Simulation summary

Task: estimate the HSE06 + spin-orbit coupling result for free carriers (electrons) in Cu₂ZnGeSe₂S₂ (space group Fmm2).
Answer: Seebeck coefficient S at T = 900 K and doping concentration 1e+18 cm⁻³ -494 μV/K, Seebeck coefficient S at T = 900 K and doping concentration 1e+19 cm⁻³ -308 μV/K and Seebeck coefficient S at T = 900 K and doping concentration 1e+20 cm⁻³ -165 μV/K

Task: estimate the r2SCAN and r2SCAN+rVV10 result for Y₄Te₃S₄ (space group C2/m).
Answer: optical permittivity ε_opt 7.61, refractive index 2.76, optical birefringence 0.376, R (below Eg) 0.219, electronic polarizability 49.7 Å³ per formula unit and highest infrared-active longitudinal optical mode frequency 328 cm-1

Task: estimate the r2SCAN+U result for NaNiF3 (space group Pnma).
Answer: square root of the per-axis mean-square displacement (MSD) of Na at 0 K 0.067 Å, square root of the per-axis mean-square displacement (MSD) of Ni at 0 K 0.040 Å and square root of the per-axis mean-square displacement (MSD) of F at 0 K 0.063 Å

Task: estimate the HSE06 + spin-orbit coupling result for electrons in Sn2S3 (space group P21/m).
Answer: (PF/τ)_max (300 K) 12 ×10¹⁰ W/(m K² s), (PF/τ)_max (600 K) 39 ×10¹⁰ W/(m K² s) and (PF/τ)_max (900 K) 65 ×10¹⁰ W/(m K² s)

Task: estimate the r2SCAN + spin-orbit coupling result for holes in tetragonal samarium vanadate (space group I4₁/amd).
Answer: Seebeck coefficient S at T = 900 K and doping concentration 1e+18 cm⁻³ 886 μV/K, Seebeck coefficient S at T = 900 K and doping concentration 1e+19 cm⁻³ 688 μV/K, Seebeck coefficient S at T = 900 K and doping concentration 1e+20 cm⁻³ 490 μV/K and Seebeck coefficient S at T = 900 K and doping concentration 1e+21 cm⁻³ 292 μV/K

Q: What does r2SCAN+U give for spinel manganese ferrite (space group Fd3̄m)?
A: The mean phonon frequency ⟨ω⟩ for Mn atoms is 212 cm-1, the mean phonon frequency ⟨ω⟩ for Fe atoms is 241 cm-1 and the mean phonon frequency ⟨ω⟩ for O atoms is 429 cm-1.

Q: What does r2SCAN+rVV10 and r2SCAN give for MgHg₄S₅ (space group I4̄m2)?
A: The highest longitudinal piezoelectric constant e is 0.73 C/m², the maximum d33 over all directions is 16.9 pC/N, the largest shear piezoelectric strain coefficient is 30.9 pC/N, the magnitude of the piezoelectric charge constant under hydrostatic pressure is 0.0 pC/N, the largest longitudinal piezoelectric voltage constant is 100 mV m/N and the largest squared thickness coupling factor is 3.8 %.

Q: What does r2SCAN+rVV10 and r2SCAN give for SrLa2Se4 (space group I-42d) (remark: signs depend on the cell's orientation)?
A: The piezoelectric strain constant d14 is -9.7 pC/N and the piezoelectric strain constant d36 is -8.5 pC/N.

Q: What does HSE06 + spin-orbit coupling give for holes in Sr₂BiScO₆ (space group P2₁/c)?
A: The Seebeck coefficient S at T = 900 K and doping concentration 1e+18 cm⁻³ is 891 μV/K, the Seebeck coefficient S at T = 900 K and doping concentration 1e+19 cm⁻³ is 693 μV/K, the Seebeck coefficient S at T = 900 K and doping concentration 1e+20 cm⁻³ is 494 μV/K and the Seebeck coefficient S at T = 900 K and doping concentration 1e+21 cm⁻³ is 297 μV/K.

Task: estimate the r2SCAN meta-GGA result for Na₃B₃O₅(OH)₂ (space group Pnma).
Answer: rms displacement of B along the a axis at 298 K 0.086 Å, rms displacement of B along the b axis at 298 K 0.106 Å, rms thermal displacement of B atoms parallel to c at 298 K 0.084 Å, rms displacement of O along the a axis at 298 K 0.094 Å, rms displacement of O along the b axis at 298 K 0.131 Å and rms thermal displacement of O atoms parallel to c at 298 K 0.092 Å

Q: What does r2SCAN + spin-orbit coupling give for ZrRh₃B (space group Pm3̄m) (remark: The undoped crystal's own electrons and holes change the coefficient by 10 μV/K or more up to 10²⁰ per cm³ at 300 K, up to 10²⁰ at 600 K and up to 10²¹ at 900 K, and the second set's often at heavier doping and lower temperature too. Those values, of which some even have their sign reversed, hang on the overlap, and on giving electrons and holes the same relaxation time. r2SCAN can close a real gap. HSE06 gives these bands no gap)?
A: The intrinsic S at room temperature (DOS scattering model) is 2 μV/K, the intrinsic S at T = 600 K (DOS scattering model) is 1 μV/K and the intrinsic S at T = 900 K (DOS scattering model) is -5 μV/K.

Q: What does r2SCAN meta-GGA give for Ca2HfZrN4 (space group P2/m)?
A: The pressure shift rate of the highest-frequency vibrational mode is 3.6 cm-1/GPa, the Grüneisen constant of the highest-frequency vibration is 1.01, the minimum mode Grüneisen parameter for frequencies at or above 50 cm-1 is 0.86 and the bulk modulus B is 178 GPa.

Task: estimate the r2SCAN meta-GGA result for Ba₅Sc₆O₁₄ (space group Cmc2₁).
Answer: centre wavenumber of the strongest Raman band 608 cm-1, area percentage of the strongest Raman peak 9, Raman scattering efficiency of the most intense mode 42 ×10⁻⁹ per cm per sr, Raman efficiency summed over all modes 450 ×10⁻⁹ per cm per sr and orientationally averaged clamped-ion permittivity 3.43

Task: estimate the r2SCAN+rVV10 result for K₂Bi₈Se₁₃ (space group C2/m).
Answer: rms displacement of Se along the a axis at 298 K 0.116 Å, rms displacement of Se along the b axis at 298 K 0.104 Å and rms thermal displacement of Se atoms parallel to c at 298 K 0.113 Å

Q: What does r2SCAN meta-GGA give for Ru₇IrO₁₆ (space group Immm)?
A: The vibrational contribution to the free energy at 50 K is 77 meV per atom, the vibrational contribution to the free energy at 100 K is 77 meV per atom, the vibrational contribution to the free energy at 200 K is 71 meV per atom, the vibrational contribution to the free energy at 298 K is 59 meV per atom, the vibrational contribution to the free energy at 600 K is -12 meV per atom and the vibrational contribution to the free energy at 1000 K is -161 meV per atom.

Q: What does r2SCAN meta-GGA give for Lu2Si2O7 (space group C2/m)?
A: The static dielectric constant is 8.5.

Q: What does r2SCAN meta-GGA give for cesium tungstate (space group Pnma)?
A: The average self-force constant of Cs is 31 N/m, the average self-force constant of W is 1073 N/m and the average self-force constant of O is 254 N/m.

Task: estimate the r2SCAN meta-GGA result for YCuHfS₄ (space group Imma) (at 300 K).
Answer: a-axis phonon thermal conductivity κph 3.0 W/mK, lattice thermal conductivity κl in the b direction 2.1 W/mK and c-axis lattice thermal conductivity 2.2 W/mK

Q: What does r2SCAN+U give for MgMn₂WO₆ (space group P2₁/c) (at 300 K)?
A: The median free path of the heat carriers is 12 nm, the median group velocity vg of the heat carriers is 2.7 km/s and the median τ of heat-carrying phonons is 5.2 ps.

Q: What does r2SCAN meta-GGA give for Ga₄Al₂O₉ (space group P3̄c1) (at 300 K)?
A: The 50% thermal conductivity accumulation frequency is 95 cm-1 and the 90% thermal conductivity accumulation frequency is 177 cm-1.

Q: What does r2SCAN meta-GGA give for cadmium germanium nitride (space group I4̄2d)?
A: The optical permittivity ε_opt is 6.28, the lattice contribution to the static dielectric constant is 5.42, the refractive index is 2.51, the optical birefringence is 0.021, the R (below Eg) is 0.185 and the electronic polarizability is 7.95 Å³ per formula unit.

Q: What does r2SCAN + spin-orbit coupling give for MoTe2 (space group P-6m2) (remark: The undoped crystal's own electrons and holes change the coefficient by 10 μV/K or more up to 10¹⁹ per cm³ at 900 K, and the second set's often at heavier doping and lower temperature too. Those values hang on the gap, and on giving electrons and holes the same relaxation time. r2SCAN usually makes a gap too narrow. HSE06 gives these bands a gap of 1.17 eV)?
A: The 600 K thermoelectric power (TEP) without doping is -268 μV/K and the 900 K thermoelectric power (TEP) without doping is -152 μV/K.

Q: What does r2SCAN + spin-orbit coupling give for free carriers (electrons) in CuZn₂GaS₄ (space group I4̄2m)?
A: The (PF/τ)_max (300 K) is 1.7 ×10¹⁰ W/(m K² s), the (PF/τ)_max (600 K) is 4.7 ×10¹⁰ W/(m K² s) and the (PF/τ)_max (900 K) is 8.5 ×10¹⁰ W/(m K² s).

Q: What does r2SCAN + spin-orbit coupling give for Ge₃As₂Te₆ (space group R3m) (remark: The undoped crystal's own electrons and holes change the coefficient by 10 μV/K or more up to 10²⁰ per cm³ at 300 K, up to 10²⁰ at 600 K and up to 10²⁰ at 900 K, and the second set's often at heavier doping and lower temperature too. Those values hang on the overlap, and on giving electrons and holes the same relaxation time. r2SCAN can close a real gap. HSE06 gives these bands no gap)?
A: The undoped thermopower at room temperature with ∇T along a is 48 μV/K, the undoped thermopower at 600 K with ∇T along a is 34 μV/K and the undoped thermopower at 900 K with ∇T along a is 20 μV/K.

Q: What does r2SCAN + spin-orbit coupling give for free carriers (electrons) in cubic hafnium pyrophosphate (space group Pa3̄)?
A: The Seebeck coefficient S at T = 900 K and doping concentration 1e+18 cm⁻³ is -727 μV/K, the Seebeck coefficient S at T = 900 K and doping concentration 1e+19 cm⁻³ is -528 μV/K, the Seebeck coefficient S at T = 900 K and doping concentration 1e+20 cm⁻³ is -331 μV/K and the Seebeck coefficient S at T = 900 K and doping concentration 1e+21 cm⁻³ is -139 μV/K.

Task: estimate the HSE06 + spin-orbit coupling result for holes in GaAl₃N₄ (space group Pmn2₁).
Answer: highest power factor normalised by the relaxation time at room temperature with a Seebeck coefficient of magnitude no less than 100 microvolts per K 8.3 ×10¹⁰ W/(m K² s)

Q: What does r2SCAN+U and HSE06 give for Mg₂VF₆ (space group P4₂/mnm)?
A: The static dielectric constant is 4.8.

Q: What does r2SCAN+rVV10 give for RbCaAs (space group P4/nmm)?
A: The mean phonon frequency ⟨ω⟩ for Rb atoms is 60 cm-1, the mean phonon frequency ⟨ω⟩ for Ca atoms is 181 cm-1 and the mean phonon frequency ⟨ω⟩ for As atoms is 120 cm-1.

Task: estimate the r2SCAN meta-GGA result for Ge 3d in Zr₅Ge₄ (space group P4₁2₁2) (reference: germanium, in space group 227).
Answer: EB referred to the Fermi level 28.29 eV, BE shift -1.07 eV, core-level binding energy shift due to initial-state effects -0.82 eV and BE shift due to core-hole screening -0.25 eV

Q: What does HSE06 hybrid DFT give for MnIn₂F₈ (space group C2/m)?
A: The optical permittivity ε_opt is 2.29, the refractive index is 1.51, the optical birefringence is 0.058, the R (below Eg) is 0.042 and the electronic polarizability is 10.6 Å³ per formula unit.

Q: What does r2SCAN meta-GGA give for CoMnCr4S8 (space group F-43m) (remark: without LO-TO splitting)?
A: The highest Γ-point phonon frequency is 372 cm-1.

Task: estimate the r2SCAN meta-GGA result for Al₈SbAs₇ (space group F4̄3m) (remark: without LO-TO splitting).
Answer: highest Γ-point phonon frequency 394 cm-1